Simulation summary

With GGA-PBEsol, we obtain for a substitutional Pb atom (14-fold site) in omega-phase titanium (1 of 36 replaced) (remark: doubtful: the average over energy may be far from the value at the Fermi level itself, and can even change the other way) a density of states N(E) averaged over approximately EF ± 0.4 eV of 1.149 states/eV per atom.
With r²SCAN+SOC, we obtain for the (11-20) Zn2AuY3 surface (#164) (5.0 Å thick) an E_vac − EF of 3.46 eV.
With HSE06, we obtain for the (11-20) CaHSBr surface (#186) (8.7 Å thick) a theoretical minimum direct energy gap of 5.174 eV.
With r²SCAN0, we obtain for Ti6PbSrO14 (#6) a theoretical bandgap of 4.06 eV.
Calculations on the (010) Zn2Ca3Sr4 surface (#12) (8.5 Å thick) with HSEsol yield a theoretical bandgap of 0.00 eV.
With GGA-PBEsol, we obtain for a neutral Pd-on-Ni antisite defect in Ni4PdSc (#216) (24 atoms per supercell, pure elements as reference) a defect formation enthalpy ΔHf of 0.12 eV.
Calculations on a neutral interstitial Ar atom in FeBa3O4 (#167) (32 atoms/cell) with HSE06 yield a theoretical widest band gap in the vicinity of the Fermi level of 2.620 eV, a theoretical E_gap (HOMO-LUMO) of 2.620 eV, a total magnetic moment per cell of 16 Bohr magnetons and a largest atomic spin magnetic moment of 3.339 Bohr magnetons.
Calculations on the neutral In self-interstitial in BiSn2In9 (#123) (24 atoms/cell) with GGA-PBEsol yield a density of states N(E) averaged over approximately EF ± 0.4 eV of 0.475 states/eV per atom.
Calculations on the (010) C54 titanium digermanide surface (4.3 Å thick) with r²SCAN yield a density of states N(E) averaged over approximately EF ± 0.2 eV of 0.614 states/eV per atom.
Calculations on BaLaAlS4 (P21/m) with RS-DDH yield a theoretical widest band gap in the vicinity of the Fermi level of 3.057 eV and a theoretical E_gap (HOMO-LUMO) of 3.057 eV.
With PBEsol+SOC, we obtain for Al3AgCo2 (#123) a density of states N(E) averaged over approximately EF ± 0.2 eV of 0.534 states/eV per atom.
With r²SCAN, we obtain for Sr2Au4Zn3Ga (P-4m2) a lattice parameter a of 4.613 angstrom and a lattice parameter c of 10.01 angstrom.